tetragonal Si2W (I4/mmm, no. 139), vacancy-mediated migration of rhodium, replacing tungsten, with a tungsten-site vacancy as its partner
functional: RPBE on r2SCAN geometries
remark: the same calculation in r2SCAN missed its lab check; may not be converged with the cell's size; an upper bound
extrinsic diffusion activation energy (fixed vacancy concentration): 6.08 eV

RuSi (Pm-3m), Ga migration by the vacancy mechanism, on Si's site, paired with a vacancy of Si
functional: RPBE on r2SCAN geometries
remark: the same calculation in r2SCAN missed its lab check; may not be converged with the cell's size
extrinsic diffusion activation energy (fixed vacancy concentration): 1.75 eV

cubic AlNi (Pm-3m, no. 221), vacancy-mediated migration of zirconium, starting from Zr_Ni + V_Ni, lowest-energy pair with Zr moved to the Al site
functional: PBEsol on r2SCAN geometries
remark: the same calculation in r2SCAN missed its lab check; an upper bound
extrinsic diffusion activation energy (fixed vacancy concentration): 2.28 eV

IrSi (Pnma), Co migration by the vacancy mechanism, on Si's site, paired with a vacancy of Si, axes b < a < c
functional: optB86b-vdW on r2SCAN geometries
remark: the same calculation in r2SCAN missed its lab check; an upper bound
extrinsic diffusion activation energy (fixed vacancy concentration): 0.38 eV

orthorhombic Si2Zr (Cmcm, no. 63), vacancy-mediated migration of copper, replacing Si, paired with a vacancy on the Si sublattice, axis lengths c < a < b
functional: RPBE on r2SCAN geometries
remark: the same calculation in r2SCAN missed its lab check
extrinsic diffusion activation energy (fixed vacancy concentration): 1.30 eV

hexagonal B2Ta (P6/mmm, no. 191), vacancy-mediated migration of tungsten, replacing tantalum, with a tantalum-site vacancy as its partner
functional: DFT (r2SCAN)
remark: this method missed its lab check; the ideal crystal is unstable in this method
extrinsic diffusion activation energy (fixed vacancy concentration): 5.57 eV

hexagonal Si2Ta (P6_222, no. 180), vacancy-mediated migration of rhenium, replacing tantalum, with a tantalum-site vacancy as its partner
functional: PBEsol on r2SCAN geometries
remark: the same calculation in r2SCAN missed its lab check; an upper bound
extrinsic diffusion activation energy (fixed vacancy concentration): 5.49 eV

cubic Al2Au (Fm-3m, no. 225), vacancy-mediated migration of iron, replacing aluminum, with an aluminum-site vacancy as its partner
functional: DFT (r2SCAN)
remark: this method missed its lab check; a lower path may be missing
extrinsic diffusion activation energy (fixed vacancy concentration): 0.95 eV

hexagonal AlNTi2 (P6_3/mmc, no. 194), vacancy-mediated migration of iridium, replacing aluminum, with an aluminum-site vacancy as its partner
functional: PBEsol on r2SCAN geometries
remark: the same calculation in r2SCAN missed its lab check
extrinsic diffusion activation energy (fixed vacancy concentration): 0.89 eV

cubic AlIr (Pm-3m, no. 221), vacancy-mediated migration of manganese, replacing iridium, with an iridium-site vacancy as its partner
functional: RPBE on r2SCAN geometries
remark: the same calculation in r2SCAN missed its lab check; may not be converged with the cell's size; an upper bound
extrinsic diffusion activation energy (fixed vacancy concentration): 4.46 eV